Simulation summary

| Formula | Space group | Case | Theory | Remark | Result |
|---|---|---|---|---|---|
| CN<sub>2</sub>Nb<sub>3</sub> | P-6m2 | - | PBE | - | electronic DOS in a window of about ±0.4 eV centered on the Fermi energy 0.380 states/eV per atom |
| Al<sub>2</sub>Zn | P-3m1 | Ga<sub>Zn</sub>, under -3% of biaxial strain in the (0001) plane ({111} on the underlying cubic axes), 1 in 9 | LAK | doubtful | electronic DOS in a window of about ±0.4 eV centered on the Fermi energy 0.309 states/eV per atom |
| C<sub>3</sub>HfTa<sub>2</sub> | C2/m | P<sub>C</sub> (site 1 of 2), 1 in 15 | AM05 | - | electronic DOS in a window of about ±0.4 eV centered on the Fermi energy 0.282 states/eV per atom |
| Ge<sub>7</sub>Si | Cm | - | LDA | - | electronic DOS in a window of about ±0.4 eV centered on the Fermi energy 0.072 states/eV per atom |
| HfSi<sub>4</sub>Ti | Amm2 | Ga<sub>Si</sub> (site 3 of 4), 5% Ga | revPBE | - | electronic DOS in a window of about ±0.4 eV centered on the Fermi energy 0.260 states/eV per atom |
| NbSbTa<sub>2</sub> | Ama2 | - | r²SCAN | - | electronic DOS in a window of about ±0.4 eV centered on the Fermi energy 0.449 states/eV per atom; mixing enthalpy with respect to Pm-3n Nb<sub>3</sub>Sb and Pm-3n Ta<sub>3</sub>Sb 0.592 meV atom⁻¹ |
| rock-salt tin arsenide | - | - | LDA | - | electronic DOS in a window of about ±0.4 eV centered on the Fermi energy 0.393 states/eV per atom |
| AsFe<sub>2</sub>Li<sub>2</sub>P | P4mm | V<sub>As</sub><sup>0</sup>, 24-atom cell | PBE | - | electronic DOS in a window of about ±0.4 eV centered on the Fermi energy 0.517 states/eV per atom; spin polarisation near the Fermi level -20.52 %; total magnetic moment per cell 5.262 Bohr magnetons; largest atomic spin magnetic moment 1.836 Bohr magnetons |
| AlCZr<sub>2</sub> MAX phase | - | B<sub>C</sub>, 25% B | PBE | doubtful: the average over energy may be far from the value at the Fermi level itself, and can even change the other way | electronic DOS in a window of about ±0.4 eV centered on the Fermi energy 0.513 states/eV per atom |
| CuO<sub>2</sub>Sn | P4mm | Au<sub>Cu</sub>, 1 in 8 | optB88-vdW | doubtful | electronic DOS in a window of about ±0.4 eV centered on the Fermi energy 0.326 states/eV per atom |
| HfSi<sub>8</sub>Ta<sub>2</sub>Ti | Pm | - | PBEsol | - | electronic DOS in a window of about ±0.4 eV centered on the Fermi energy 0.411 states/eV per atom |
| C<sub>2</sub>NbSi | P3m1 | - | PBE | - | electronic DOS in a window of about ±0.4 eV centered on the Fermi energy 0.227 states/eV per atom |